First-principles data

Zr2CuS4 (I41/amd), neutral S vacancy, 28-atom cell, from the pure elements / DFT-PBEsol / formation enthalpy 4.14 eV
In2BAs3 (P3m1), neutral As vacancy (site 5 of 6), 48-atom cell, from the pure elements / DFT-PBEsol / formation enthalpy 1.33 eV
monoclinic ordered In0.875Ga0.125P0.75Sb0.25 (Cm, #8), neutral Vac_In defect (site 2 of 5), 32-atom cell, from the pure elements / r2SCAN+SOC (remark: doubtful: it includes the strain energy of another functional's geometry) / formation enthalpy 3.17 eV
tetragonal Mg3TiRh4 (P4/mmm, #123), neutral Vac_Mg defect (site 1 of 3), 32-atom cell, from the pure elements / DFT-r2SCAN / formation enthalpy 3.60 eV
cubic TaIrCu4 (F-43m, #216), neutral Ta_Ir defect, 24-atom cell, from the pure elements / optB88-vdW (remark: doubtful: it includes the strain energy of another functional's geometry) / formation enthalpy 1.81 eV
Zr2TiNi9 (P4/mmm), neutral Zr vacancy, 48-atom cell, from the pure elements / BLYP (remark: doubtful: it includes the strain energy of another functional's geometry) / formation enthalpy 0.97 eV
Co4Al3Ge (Pmmm), neutral Ge-on-Al antisite (next to 6 Al and 8 Co), 32-atom cell, from the pure elements / SevenNet-l3i5 (machine-learned potential) / formation enthalpy 0.98 eV
rhombohedral CaScAu4Al2 (R-3m, #166), neutral Vac_Au defect (10-fold site), 32-atom cell, from the pure elements / DFT (LDA) (remark: doubtful: it includes the strain energy of another functional's geometry) / formation enthalpy 1.16 eV
rhombohedral ordered Cd0.5Zn0.5Se0.5Te0.5 (R3m, #160), neutral Zn_Te defect, 28-atom cell, from the pure elements / DFT-HSE06 / formation enthalpy 2.63 eV
cubic Pd3Sb2S2 (I2_13, #199), neutral Vac_Sb defect, 28-atom cell, from the pure elements / DFT-r2SCAN / formation enthalpy 0.48 eV
trigonal NbMo3SSe7 (P3m1, #156), neutral Vac_Mo defect (site 2 of 3), 36-atom cell, from the pure elements / DFT-r2SCAN (remark: doubtful: it includes the strain energy of another functional's geometry) / formation enthalpy 5.64 eV
monoclinic ZrMo3C2N2 (C2/m, #12), neutral Mo_N defect, 32-atom cell, from the pure elements / PET-OMat-S (machine-learned potential) / formation enthalpy 7.30 eV